DFT results

* Y in place of Hf paired with a vacancy of O at the head-to-tail 90° domain wall on (011) in polar orthorhombic (Pca21) HfO2, a twin that exchanges b and c, by the operation (a,c,b), charge +1, defect at (0.5, 0, 0.5) and (0.25, -0.25, 0.75) of the non-polar parent's cell, 3-fold O site, one defect per 74 Å² of wall: r2SCAN on r2SCAN+rVV10 geometries (remark: not checked against measurements; the periodic cell distorts the wall's potential step; uncorrected for its images' field, which can attract the wall) absolute energy difference between the two domains 0.078 eV
* Y in place of Hf paired with a vacancy of O at the 180° domain wall on (100) in polar orthorhombic (Pca21) Hf0.5Zr0.5O2, with the tetragonal pattern reversed and the polar layers in register, cations ordered in planes that alternate along c, charge +1, defect at (0, 0, 0) and (0.25, -0.25, -0.25) of the non-polar parent's cell, 3-fold O site, one defect per 51 Å² of wall: LDA on r2SCAN+rVV10 geometries (remark: not checked against measurements; the defect changes its form as the wall passes; uncorrected for its images' field, which can attract the wall) absolute energy difference between the two domains 0.160 eV
* Al substituting for Hf paired with an O vacancy at the 180° domain wall on (100) in polar orthorhombic (Pca2₁) Hf0.5Zr0.5O2, tetragonal pattern preserved, polar layers aligned, layered cation ordering along c, charge state +1, defect at (0, 0, 0) and (0.25, -0.25, 0.25) in the nonpolar parent cell, 3-fold coordinated O site, one defect per 51 Å² of wall area: LDA on r2SCAN+rVV10 geometries (remark: not checked against measurements; the defect partly reverses its neighbours; the defect changes its form as the wall passes; uncorrected for its images' field, which can attract the wall) absolute energy difference between the two domains 0.466 eV
* La substituting for Hf paired with an O vacancy at the 180° domain wall on (010) in polar orthorhombic (Pca2₁) HfO2, same sign of tetragonal distortion in both domains, no polar-layer offset, defect of charge +1 at fractional coordinates (0, 0, 0) and (-0.25, -0.25, 0.25) of the paraelectric parent, 3-coordinated oxygen site, wall area 53 Å² per defect: r2SCAN+rVV10 (remark: not checked against measurements; the defect's form is only metastable; uncorrected for its images' field, which can attract the wall) absolute energy difference between the two domains 0.495 eV
* Al substituting for Hf paired with an O vacancy at the 180° domain wall on (010) in polar orthorhombic (Pca2₁) HfO2, same sign of tetragonal distortion in both domains, no polar-layer offset, defect of charge +1 at fractional coordinates (0, 0, 0) and (-0.25, -0.25, -0.25) of the paraelectric parent, 3-coordinated oxygen site, wall area 53 Å² per defect: LDA on r2SCAN+rVV10 geometries (remark: not checked against measurements; the defect partly reverses its neighbours; uncorrected for its images' field, which can attract the wall) absolute energy difference between the two domains 0.743 eV
* substitutional Hf_Zr defect at the (100) 180° domain wall of Pca2_1 Hf0.5Zr0.5O2, same tetragonal pattern in both domains, no polar-layer offset, cation species alternating by plane along [001], defect charge 0, site (0.5, 0, 0.5) of the nonpolar parent cell, wall area per defect 51 Å²: PBEsol on r2SCAN+rVV10 geometries (remark: not checked against measurements) absolute energy difference between the two domains 0.000 eV
* a vacancy of O at the 180° domain wall on (100) in polar orthorhombic (Pca21) HfO2, with the tetragonal pattern reversed and the polar layers in register, charge +2, defect at (0.25, 0.25, 0.25) of the non-polar parent's cell, 4-fold O site, one defect per 51 Å² of wall: LDA on r2SCAN+rVV10 geometries (remark: not checked against measurements; uncorrected for its images' field, which can attract the wall) absolute energy difference between the two domains 0.002 eV
* La substituting for Zr paired with an O vacancy at the 180° domain wall on (100) in polar orthorhombic (Pca2₁) ZrO2, with the tetragonal pattern reversed and the polar layers in register, charge +1, defect at (0, 0, 0) and (0.25, -0.25, -0.25) of the non-polar parent's cell, 3-fold O site, one defect per 51 Å² of wall: HSE06 on r2SCAN+rVV10 geometries (remark: not checked against measurements; uncorrected for its images' field, which can attract the wall) absolute energy difference between the two domains 0.084 eV